Q: What does LDA give for ZrNb2MoN4 (P-3m1) (+2% biaxial strain in the (11-20) plane)?
A: The DOS within ~0.2 eV of E$_F$ is 0.359 states/eV per atom.